First-principles data

Q: What does r2SCAN+rVV10 give for BKS$_{2}$ (No. 167)?
A: The degree of elongation of the equilibrium particle shape is 1, the Wulff shape flatness is 1.43, the surface area fraction of the dominant form on the equilibrium crystal shape is 52 %, the Wulff-shape surface energy Σγ_hkl A$_{hkl}$/ΣA_hkl is 0.315 J/m², the formation energy of a 5 nm nanoparticle is -0.953 eV atom⁻¹ and the particle sphericity from the Wulff construction is 0.91.

Task: estimate the r²SCAN result for CHfNZr (No. 160).
Answer: degree of elongation of the equilibrium particle shape 1, Wulff shape flatness 1, surface area fraction of the dominant form on the equilibrium crystal shape 100 %, Wulff-shape surface energy Σγ_hkl A$_{hkl}$/ΣA_hkl 1.674 J/m², formation energy of a 5 nm nanoparticle -1.352 eV atom⁻¹ and particle sphericity from the Wulff construction 0.81

Task: estimate the r²SCAN result for CMgN$_{2}$ (No. 166).
Answer: degree of elongation of the equilibrium particle shape 1.77, Wulff shape flatness 1, surface area fraction of the dominant form on the equilibrium crystal shape 100 %, Wulff-shape surface energy Σγ_hkl A$_{hkl}$/ΣA_hkl 0.55 J/m², formation energy of a 5 nm nanoparticle -0.695 eV atom⁻¹ and particle sphericity from the Wulff construction 0.76

Q: What does r2SCAN+rVV10 give for AsSe$_{4}$Th$_{5}$ (No. 71)?
A: The degree of elongation of the equilibrium particle shape is 1.01, the Wulff shape flatness is 1.001, the Wulff-shape surface energy Σγ_hkl A$_{hkl}$/ΣA_hkl is 0.88 J/m², the formation energy of a 5 nm nanoparticle is -1.511 eV atom⁻¹ and the particle sphericity from the Wulff construction is 0.81.

Task: estimate the r²SCAN result for CsLa$_{3}$O$_{5}$ (No. 62).
Answer: degree of elongation of the equilibrium particle shape 1.37, Wulff shape flatness 1.28, surface area fraction of the dominant form on the equilibrium crystal shape 54 %, Wulff-shape surface energy Σγ_hkl A$_{hkl}$/ΣA_hkl 0.59 J/m², formation energy of a 5 nm nanoparticle -3.134 eV atom⁻¹ and particle sphericity from the Wulff construction 0.89

Task: estimate the r²SCAN result for Ni$_{3}$Sr (No. 194).
Answer: degree of elongation of the equilibrium particle shape 1, Wulff shape flatness 1.2, surface area fraction of the dominant form on the equilibrium crystal shape 25 %, Wulff-shape surface energy Σγ_hkl A$_{hkl}$/ΣA_hkl 1.31 J/m², formation energy of a 5 nm nanoparticle 0.181 eV atom⁻¹ and particle sphericity from the Wulff construction 0.95

Q: What does r2SCAN+rVV10 give for Ag$_{2}$Li$_{2}$Zn (No. 166)?
A: The degree of elongation of the equilibrium particle shape is 1, the Wulff shape flatness is 1.09, the surface area fraction of the dominant form on the equilibrium crystal shape is 27 %, the Wulff-shape surface energy Σγ_hkl A$_{hkl}$/ΣA_hkl is 0.979 J/m², the formation energy of a 5 nm nanoparticle is -0.036 eV atom⁻¹ and the particle sphericity from the Wulff construction is 0.96.

Task: estimate the r²SCAN result for ordered Zr$_{0.5}$Ti$_{2.5}$N$_{2}$ (No. 12).
Answer: degree of elongation of the equilibrium particle shape 1.01, Wulff shape flatness 1.023, surface area fraction of the dominant form on the equilibrium crystal shape 65 %, Wulff-shape surface energy Σγ_hkl A$_{hkl}$/ΣA_hkl 1.70 J/m², formation energy of a 5 nm nanoparticle -1.400 eV atom⁻¹ and particle sphericity from the Wulff construction 0.81

Task: estimate the r2SCAN+rVV10 result for Ti3Se3S (P63/m).
Answer: degree of elongation of the equilibrium particle shape 1, Wulff shape flatness 1.022, Wulff-shape surface energy Σγ_hkl A$_{hkl}$/ΣA_hkl 0.91 J/m², formation energy of a 5 nm nanoparticle -1.333 eV atom⁻¹ and particle sphericity from the Wulff construction 0.96

Task: estimate the r²SCAN result for Bi$_{4}$O$_{11}$Ta$_{2}$ (No. 2).
Answer: degree of elongation of the equilibrium particle shape 1.04, Wulff shape flatness 1.2, surface area fraction of the dominant form on the equilibrium crystal shape 26 %, Wulff-shape surface energy Σγ_hkl A$_{hkl}$/ΣA_hkl 0.574 J/m², formation energy of a 5 nm nanoparticle -2.029 eV atom⁻¹ and particle sphericity from the Wulff construction 0.90

Task: estimate the r²SCAN result for ordered BeSn$_{0.5}$Si$_{0.5}$P$_{2}$ (No. 82).
Answer: degree of elongation of the equilibrium particle shape 1.06, Wulff shape flatness 1, Wulff-shape surface energy Σγ_hkl A$_{hkl}$/ΣA_hkl 1.12 J/m², formation energy of a 5 nm nanoparticle -0.195 eV atom⁻¹ and particle sphericity from the Wulff construction 0.95

Q: What does r²SCAN give for yavapaiite-type BaGeO$_{8}$P$_{2}$?
A: The degree of elongation of the equilibrium particle shape is 1.07, the Wulff shape flatness is 1.27, the surface area fraction of the dominant form on the equilibrium crystal shape is 56 %, the Wulff-shape surface energy Σγ_hkl A$_{hkl}$/ΣA_hkl is 0.77 J/m², the formation energy of a 5 nm nanoparticle is -2.476 eV atom⁻¹ and the particle sphericity from the Wulff construction is 0.877.

Q: What does r2SCAN+rVV10 give for La7Bi3N2 (I4/mmm)?
A: The degree of elongation of the equilibrium particle shape is 1, the Wulff shape flatness is 1.511, the surface area fraction of the dominant form on the equilibrium crystal shape is 41 %, the Wulff-shape surface energy Σγ_hkl A$_{hkl}$/ΣA_hkl is 0.74 J/m², the formation energy of a 5 nm nanoparticle is -1.027 eV atom⁻¹ and the particle sphericity from the Wulff construction is 0.88.

Task: estimate the r2SCAN+rVV10 result for Cu$_{4}$YZn$_{2}$ (No. 139).
Answer: degree of elongation of the equilibrium particle shape 1, Wulff shape flatness 1, surface area fraction of the dominant form on the equilibrium crystal shape 26 %, Wulff-shape surface energy Σγ_hkl A$_{hkl}$/ΣA_hkl 1.686 J/m², formation energy of a 5 nm nanoparticle -0.046 eV atom⁻¹ and particle sphericity from the Wulff construction 0.98

Task: estimate the r²SCAN result for GaNbSi (No. 63).
Answer: degree of elongation of the equilibrium particle shape 1.1, Wulff shape flatness 1, surface area fraction of the dominant form on the equilibrium crystal shape 25 %, Wulff-shape surface energy Σγ_hkl A$_{hkl}$/ΣA_hkl 1.811 J/m², formation energy of a 5 nm nanoparticle -0.263 eV atom⁻¹ and particle sphericity from the Wulff construction 0.96

Q: What does r²SCAN give for O$_{4}$Pu$_{3}$Te (No. 123)?
A: The degree of elongation of the equilibrium particle shape is 1, the Wulff shape flatness is 1.48, the Wulff-shape surface energy Σγ_hkl A$_{hkl}$/ΣA_hkl is 0.755 J/m² and the formation energy of a 5 nm nanoparticle is -3.071 eV atom⁻¹.

Q: What does r2SCAN+rVV10 give for AlTi$_{3}$ (No. 194)?
A: The degree of elongation of the equilibrium particle shape is 1.04, the Wulff shape flatness is 1, the surface area fraction of the dominant form on the equilibrium crystal shape is 47 %, the Wulff-shape surface energy Σγ_hkl A$_{hkl}$/ΣA_hkl is 2.38 J/m², the formation energy of a 5 nm nanoparticle is 0.009 eV atom⁻¹ and the particle sphericity from the Wulff construction is 0.97.

Q: What does r2SCAN+rVV10 give for In$_{2}$La$_{4}$O (No. 139)?
A: The degree of elongation of the equilibrium particle shape is 1, the Wulff shape flatness is 1.22, the surface area fraction of the dominant form on the equilibrium crystal shape is 32 %, the Wulff-shape surface energy Σγ_hkl A$_{hkl}$/ΣA_hkl is 0.899 J/m², the formation energy of a 5 nm nanoparticle is -1.039 eV atom⁻¹ and the particle sphericity from the Wulff construction is 0.94.

Task: estimate the r²SCAN result for AlC$_{2}$Zr$_{3}$ MAX phase.
Answer: degree of elongation of the equilibrium particle shape 1.07, Wulff shape flatness 1, surface area fraction of the dominant form on the equilibrium crystal shape 49 %, Wulff-shape surface energy Σγ_hkl A$_{hkl}$/ΣA_hkl 2.02 J/m², formation energy of a 5 nm nanoparticle -0.593 eV atom⁻¹ and particle sphericity from the Wulff construction 0.93

Q: What does r2SCAN+rVV10 give for Hf3GeO8 (I-42m)?
A: The degree of elongation of the equilibrium particle shape is 1, the Wulff shape flatness is 1.11, the surface area fraction of the dominant form on the equilibrium crystal shape is 41 %, the Wulff-shape surface energy Σγ_hkl A$_{hkl}$/ΣA_hkl is 1.84 J/m², the formation energy of a 5 nm nanoparticle is -3.219 eV atom⁻¹ and the particle sphericity from the Wulff construction is 0.95.

Q: What does r2SCAN+rVV10 give for ordered HgTe$_{0.75}$Se$_{0.25}$ (No. 31)?
A: The degree of elongation of the equilibrium particle shape is 1.54, the Wulff shape flatness is 1.04, the surface area fraction of the dominant form on the equilibrium crystal shape is 21 %, the Wulff-shape surface energy Σγ_hkl A$_{hkl}$/ΣA_hkl is 0.259 J/m², the formation energy of a 5 nm nanoparticle is -0.098 eV atom⁻¹ and the particle sphericity from the Wulff construction is 0.92.

Task: estimate the r²SCAN result for Ge$_{3}$Pt$_{5}$Y$_{2}$ (No. 72).
Answer: degree of elongation of the equilibrium particle shape 1.02, Wulff shape flatness 1.04, surface area fraction of the dominant form on the equilibrium crystal shape 30 %, Wulff-shape surface energy Σγ_hkl A$_{hkl}$/ΣA_hkl 1.111 J/m², formation energy of a 5 nm nanoparticle -0.778 eV atom⁻¹ and particle sphericity from the Wulff construction 0.94

Q: What does r²SCAN give for ε1-Cu$_{3}$Ge?
A: The degree of elongation of the equilibrium particle shape is 1.07, the Wulff shape flatness is 1, the Wulff-shape surface energy Σγ_hkl A$_{hkl}$/ΣA_hkl is 1.126 J/m², the formation energy of a 5 nm nanoparticle is 0.126 eV atom⁻¹ and the particle sphericity from the Wulff construction is 0.93.

Task: estimate the r²SCAN result for Fe8Ni (I4/mmm).
Answer: degree of elongation of the equilibrium particle shape 1, Wulff shape flatness 1.02, Wulff-shape surface energy Σγ_hkl A$_{hkl}$/ΣA_hkl 2.548 J/m², formation energy of a 5 nm nanoparticle 0.185 eV atom⁻¹ and particle sphericity from the Wulff construction 0.97

Q: What does r²SCAN give for GaGe$_{2}$LaO$_{7}$ (No. 14)?
A: The degree of elongation of the equilibrium particle shape is 1.176, the Wulff shape flatness is 1.16, the surface area fraction of the dominant form on the equilibrium crystal shape is 25 %, the Wulff-shape surface energy Σγ_hkl A$_{hkl}$/ΣA_hkl is 1.03 J/m², the formation energy of a 5 nm nanoparticle is -2.272 eV atom⁻¹ and the particle sphericity from the Wulff construction is 0.92.

Task: estimate the r²SCAN result for Mg$_{2}$O$_{3}$Sc (No. 71) (remark: with most of the surface rearranged).
Answer: degree of elongation of the equilibrium particle shape 1.29, Wulff shape flatness 1.18, surface area fraction of the dominant form on the equilibrium crystal shape 36 %, Wulff-shape surface energy Σγ_hkl A$_{hkl}$/ΣA_hkl 0.401 J/m², formation energy of a 5 nm nanoparticle -2.837 eV atom⁻¹ and particle sphericity from the Wulff construction 0.87

Task: estimate the r²SCAN result for B20 MnSi.
Answer: degree of elongation of the equilibrium particle shape 1, Wulff shape flatness 1, surface area fraction of the dominant form on the equilibrium crystal shape 51 %, Wulff-shape surface energy Σγ_hkl A$_{hkl}$/ΣA_hkl 1.871 J/m², formation energy of a 5 nm nanoparticle -0.160 eV atom⁻¹ and particle sphericity from the Wulff construction 0.96

Q: What does r2SCAN+rVV10 give for monoclinic Gd2O3 (C2/m)?
A: The degree of elongation of the equilibrium particle shape is 1.01, the Wulff shape flatness is 1.21, the surface area fraction of the dominant form on the equilibrium crystal shape is 25 %, the Wulff-shape surface energy Σγ_hkl A$_{hkl}$/ΣA_hkl is 1.226 J/m², the formation energy of a 5 nm nanoparticle is -3.631 eV atom⁻¹ and the particle sphericity from the Wulff construction is 0.89.

Q: What does r2SCAN+rVV10 give for HgZnTe2 (P-4m2)?
A: The degree of elongation of the equilibrium particle shape is 1, the Wulff shape flatness is 1.13, the surface area fraction of the dominant form on the equilibrium crystal shape is 50 %, the Wulff-shape surface energy Σγ_hkl A$_{hkl}$/ΣA_hkl is 0.336 J/m², the formation energy of a 5 nm nanoparticle is -0.252 eV atom⁻¹ and the particle sphericity from the Wulff construction is 0.93.

Task: estimate the r2SCAN+rVV10 result for Ca$_{4}$LiNi (No. 15).
Answer: degree of elongation of the equilibrium particle shape 1.24, Wulff shape flatness 1.072, surface area fraction of the dominant form on the equilibrium crystal shape 40 %, Wulff-shape surface energy Σγ_hkl A$_{hkl}$/ΣA_hkl 0.51 J/m², formation energy of a 5 nm nanoparticle 0.156 eV atom⁻¹ and particle sphericity from the Wulff construction 0.93

Task: estimate the r²SCAN result for EuMnO$_{3}$ (No. 62).
Answer: degree of elongation of the equilibrium particle shape 1.01, Wulff shape flatness 1.02, surface area fraction of the dominant form on the equilibrium crystal shape 57 %, Wulff-shape surface energy Σγ_hkl A$_{hkl}$/ΣA_hkl 1.234 J/m², formation energy of a 5 nm nanoparticle -2.643 eV atom⁻¹ and particle sphericity from the Wulff construction 0.94

Q: What does r2SCAN+rVV10 give for ordered Mg$_{0.25}$Hg$_{0.5}$Cd$_{0.25}$Te (No. 121)?
A: The degree of elongation of the equilibrium particle shape is 1, the Wulff shape flatness is 1.434, the surface area fraction of the dominant form on the equilibrium crystal shape is 38 %, the Wulff-shape surface energy Σγ_hkl A$_{hkl}$/ΣA_hkl is 0.31 J/m², the formation energy of a 5 nm nanoparticle is -0.367 eV atom⁻¹ and the particle sphericity from the Wulff construction is 0.88.